First-principles data

Within rev-vdW-DF2, Ir(EtCp)(chd) adsorbed on Ir(111) precovered with 5.0 O per nm² (1.61 nm² cell, chd: 1,3-cyclohexadiene) (remark: an adsorbed state may be short-lived) is found to have a closest C(ads)–Ir(surf) contact of 2.33 angstrom, a max. C-C bond length (adsorbate) of 1.54 angstrom and a max. Ir-C bond length (adsorbate) of 2.41 angstrom.